Formula  Symmetry  Functional  Result
GePtS3Se  C2/m  DFT (PBEsol)  hole mass (harmonic mean over directions) 0.513 m_e; shear modulus (Hill average) 34.56 GPa; Young's modulus (Hill average) 85.54 GPa; Poisson's ratio (Hill average) 0.237; longitudinal speed of sound in a polycrystal 4.079 km/s
KAg2Cl3  Immm  DFT (r2SCAN)  hole mass (harmonic mean over directions) 1.141 m_e